Q: What does r²SCAN give for oxygen in an interstitial position in wurtzite AlN (q = +1, 1 unpaired spin)?
A: The distance between O and its nearest N neighbour is 1.38 Å, the bond-stretching force constant k between O and its nearest N neighbor is 30.7 eV/Å², the distance between O and its nearest Al neighbour is 1.83 Å, the bond-stretching force constant k between O and its nearest Al neighbor is 9.2 eV/Å², the 2nd shortest O-Al interatomic distance around O is 1.83 Å and the bond-stretching force constant between oxygen and its 2nd closest aluminum atom is 8.4 eV/Å².

Task: estimate the HSE06-D3(BJ)//r²SCAN+rVV10 result for the reaction Si-H* + HfCl4 → Si-HfCl3* + HCl on 4H-SiC(0001), with one H on each top Si atom (0.98 nm² cell) (remark: not checked against measurements; on the hexagonally stacked one of this polytype's two terraces).
Answer: reaction energy with the products still adsorbed, referenced to the separated reactants 1.54 eV, overall reaction energy, separated reactants to separated products 1.78 eV and E_des of the gaseous product 0.24 eV

Q: What does r²SCAN give for Sb on the Si sublattice at the coincidence-site interface of B20 CoSi(001) and O-terminated α-quartz SiO2(0001) (one impurity atom per 1.54 nm², near-coincidence match of 8:7 surface cells, in-plane rotation 0°, misfit accommodated by straining SiO2 2.9% and 1.8%) (remark: not checked against measurements; an idealized interface, with no sites tried inside the SiO2; the partner has distorted; the host has moments that may be an artifact; the interface was relaxed in a higher electronic state)?
A: The ΔE_seg for the lowest-energy segregation site, bulk CoSi substitutional reference (negative = attractive) is -2.38 eV.

Q: What does HSE06 ΔSCF on r²SCAN+rVV10 geometries give for an O atom (in OH; bonded to H, and to Si of the surface; one of 2 alike) of reacted H2O2 (split into 2 × OH (on Si)) on Si0.5Ge0.5(100)-(2×1), with one H on each dimer atom (coverage 0.82 per nm²) (remark: not checked against measurements; one random arrangement of the alloy; other products may be lower)?
A: The ΔEB(O 1s) relative to gas-phase H2O2 (O bonded to H and O) is -4.28 eV.

Task: estimate the RPBE//rev-vdW-DF2 result for the reaction cyclo[CH2CH2CHCHCH]* → CpH* + H* on Si-terminated HfSi(210) (axes b < c < a).
Answer: activation energy (Ea) relative to the adsorbed reactant state 0.67 eV

Task: estimate the rev-vdW-DF2 result for N at a subsurface interstitial site of Ru(0001) (adsorbate density 10.5 N nm⁻² (6/cell), lowest-energy position of the weakest-bound atom for depths from 2.15 to 4.3 Å, remaining adsorbates on the surface).
Answer: vertical position of N above the clean surface's outermost atoms -3.03 Å, shortest N–Ru distance 1.99 Å, nearest-neighbor N–N distance between this atom and the rest of the layer 4.57 Å and net Bader charge of N -1.02 e

Task: estimate the r²SCAN (VASP) result for Se_Ag at the (111) intrinsic stacking fault in cubic Ag (Fm-3m, no. 225) (remark: this method missed its lab check).
Answer: Δγ per 1% of sites (dilute random solution estimate) -4.0 mJ/m²

Task: estimate the rev-vdW-DF2//r²SCAN+rVV10 result for the reaction Ge2H6(g) → Ge2H5* + H* (dissociative adsorption) at two bonded surface atoms (bare Si and bare Si) on H-terminated Si(110) except at the reaction site (A = 1.25 nm² per surface cell) (remark: r2SCAN+rVV10 missed its lab check on barriers).
Answer: Ea (relative to the adsorbed state) 0.30 eV, transition state energy with respect to the isolated reactants -0.21 eV and overall energy barrier (largest rise from any state to a later one) 0.30 eV

Q: What does r²SCAN give for the asymmetric 50.1° grain boundary (2 -3 0)/(-2 8 -7) (Σ39) in fcc Cu (remark: not checked against measurements; a lower structure may exist)?
A: The grain boundary energy is 0.94 J m⁻².

Q: What does r²SCAN ΔSCF on r²SCAN+rVV10 geometries give for a Br atom (bonded to Si and Co of the surface; one of 2 alike) of reacted Br2 (split into 2 × Br (on Co and Si)) on bare CoSi2(111), ending in a Si-Co-Si trilayer (coverage 0.91 per nm²) (remark: its lab check passed, but had no case like this; other products may be lower)?
A: The binding energy of the Br 3d5/2 photoemission line (zero at the Fermi level, calibrated using one measured line) is 68.94 eV.

Task: estimate the RPBE//rev-vdW-DF2 result for CH3CHNHCH3* on Ir(111) (remark: the same calculation in rev-vdW-DF2 missed its lab check).
Answer: ΔEf (vs. CH4(g), NH3(g), H2(g)) 2.71 eV

Q: What does r²SCAN ΔSCF give for a Ga atom (neighbours O at 1.87, 1.89, 1.95 and 1.98 Å; H at 1.93 Å; nearest metal In at 3.03 Å; 1.93 Å from the defect) at an O vacancy holding one H (charge -1; as H on metal; the missing O was bonded to 3 In and 1 Ga; nearest metals In at 1.7 Å, Ga at 2.2 Å, In at 2.2 Å, Ga at 2.5 Å and Ga at 3.5 Å) in amorphous ternary oxide containing indium and gallium in a mole ratio of 2 to 1 (remark: not checked against measurements; a learned potential made the glass; metals trap two of the electrons, and in HSE06 such forms are almost never as stable as charge +1; without the cell's charged background, about 0.2 eV higher per unit of positive charge)?
A: The gallium 2p core-level binding energy minus its mean value in the film without defects is 0.17 eV.